First-principles data

the gas-phase dissociative ionization e⁻ + SO2I2 → SOI2⁺ (rearranged) + O + 2 e⁻ by CCSD(T)//ωB97X-D3(BJ) (remark: not checked against measurements) → thermodynamic threshold energy at 0 K 13.21 eV
dissociation of adsorbed C<sub>2</sub>H<sub>2</sub> into 2 adsorbed CH on the Si-terminated Mo<sub>3</sub>Si(110) surface by harmonic transition-state theory on RPBE//rev-vdW-DF2 → log₁₀ of the forward rate constant k<sub>f</sub> (s⁻¹) at 200 °C 3.1, log₁₀ of the forward rate constant k<sub>f</sub> (s⁻¹) at 300 °C 4.9, log₁₀ of the forward rate constant k<sub>f</sub> (s⁻¹) at 400 °C 6.2, lg(k<sub>rev</sub>/s⁻¹) at 300 °C, site-normalised, unit coverages 7.8, log10 of the reaction probability per incident gas molecule at 300 °C 0.0